Calculated properties

crystal	space group	system	functional	result
trigonal Pb7Bi2	P-31m, no. 162	(0001) biaxial strain, ε = -2.4%	PET-OMAD-S (machine-learned potential)	strain energy per atom 7.214 meV per atom; mean in-plane stress σ_∥ (positive = tensile) -1.704 GPa
Ta2W5	C2/m	+3% biaxial strain in the (001) plane	EAM (force field)	strain energy per atom 39.47 meV per atom; mean in-plane stress σ_∥ (positive = tensile) 12.37 GPa
monoclinic In4NP2As	Pm, no. 6	(100) biaxial strain, ε = -2%	PET-OMat-S (machine-learned potential)	strain energy per atom 8.292 meV per atom; mean in-plane stress σ_∥ (positive = tensile) -2.864 GPa
palmierite-type Sr3V2O8	-	[1-100] axis strained uniaxially by -1.5%	r²SCAN	strain energy per atom 1.089 meV per atom; longitudinal stress in uniaxial tension (+) or compression (−) -1.470 GPa
trigonal Ga6P2AsSb3	P3m1, no. 156	(0001) biaxial strain, ε = +2%	LDA	strain energy per atom 8.314 meV per atom; mean in-plane stress σ_∥ (positive = tensile) 2.752 GPa
chalcopyrite AgAlSe2	-	[001] axis strained uniaxially by +1%	WC	strain energy per atom 0.219 meV per atom; longitudinal stress in uniaxial tension (+) or compression (−) 0.300 GPa
triclinic BaSbH	P1, no. 1	(010) biaxial strain, ε = +1.5%	SevenNet-0 (machine-learned potential)	strain energy per atom 1.471 meV per atom; mean in-plane stress σ_∥ (positive = tensile) 0.530 GPa
orthorhombic Ga4BPAs4	Imm2, no. 44	(100) biaxial strain, ε = +2%	BLYP	strain energy per atom 7.653 meV per atom; mean in-plane stress σ_∥ (positive = tensile) 2.594 GPa